Simulation summary

monoclinic ScCl<sub>2</sub>Br (space group No. 12) by LDA -> E<sub>form</sub> -2.28 eV atom⁻¹